DFT results

Crystal  Symmetry  Functional  ΔHf [eV per atom]
trigonal ScZr3TiSi3  P-31m  r2SCAN meta-GGA  -0.85
rhombohedral Li2ZnGa  R-3m  r²SCAN+rVV10  -0.32
monoclinic BaSnS2  P21/c  r²SCAN+rVV10  -1.53
BaNiSi3  I4mm  r2SCAN meta-GGA  -0.36
orthorhombic AgBa2O3  Immm  r2SCAN meta-GGA  -2.05
tetragonal ThAsSe  P4/nmm  DFT (PBEsol)  -1.46
tetragonal Li2PtH4  P42/mnm  r²SCAN+rVV10  -0.45
Cs4HfSiP4  C2  r²SCAN+rVV10  -0.74
tetragonal KIrAs  P4/nmm  r²SCAN+rVV10  -0.43
rhombohedral WMo2Te2O15  R3c  r2SCAN meta-GGA  -1.61
rhombohedral ordered K0.5Na0.5BO2  R3  DFT (PBEsol)  -2.29
hexagonal Na2AuGa  P63/mmc  r2SCAN meta-GGA  -0.28